Computed values

Within GGA-PBEsol, SiGeC2 [P31m] is found to have a formation energy from the elements of 0.3 eV per atom.

ordered CdS0.5Se0.5 [P4/mmm, #123] was studied in revPBE (remark: doubtful: it includes the strain energy of another functional's geometry), where its formation energy from the elements equals -0.4 eV per atom.

HfTe2 [P-3m1] was studied in optB88-vdW (remark: doubtful: it includes the strain energy of another functional's geometry), where its formation energy from the elements equals -0.8 eV per atom.

Within PBE+D3, ordered Sr1.5Ca1.5AuZn [Amm2, #38] (remark: doubtful: it includes the strain energy of another functional's geometry) is found to have a formation energy from the elements of -0.4 eV per atom.